[HSEsol] Sc6SiSe3S2 in #12: DOS within ~0.4 eV of EF = 0.359 states/eV per atom
[DFT-HSE06] calcium copper silicide CaCu6Si2 in #123, neutral Cu on the Si site, 36-atom simulation cell: DOS within ~0.4 eV of EF = 0.274 states/eV per atom
[DFT-HSE06] Hf-V compound HfV5 in #10: DOS within ~0.4 eV of EF = 1.088 states/eV per atom
[DFT-PBEsol] Sc2SeS in P63/mmc, (11-20) surface, 3.7 Å film: DOS within ~0.4 eV of EF = 0.686 states/eV per atom